First-principles data

| Compound | System | Functional | Remark | Ionization energy of occupied level 10, counted from the highest, degenerate levels grouped [eV] | Ionization energy of occupied level 11, counted from the highest, degenerate levels grouped [eV] | Ionization energy of occupied level 12, counted from the highest, degenerate levels grouped [eV] | Ionization energy of occupied level 13, counted from the highest, degenerate levels grouped [eV] |
|---|---|---|---|---|---|---|---|
| gaseous GeCl2(CO) | name: carbonyldichlorogermanium | G0W0@ωB97X-D3(BJ)//ωB97X-D3(BJ) | not checked against measurements | 20.5 | 24.3 | 25.1 | 36.7 |